Simulation summary

DFT-r2SCAN run on Na2In2GeSe6 (Cc) finished: mass density = 4.24 g/cm^3, formation energy with respect to competing phases = -24 meV/atom, energy of cohesion = 3.21 eV per atom; vs observed: density 4.38 g/cm³ (monoclinic, calculated from X-ray cell)
DFT-r2SCAN run on Ca3Hf2O7 (Ccce) finished: mass density = 6.06 g/cm^3, formation energy with respect to competing phases = 78 meV/atom, energy of cohesion = 6.74 eV per atom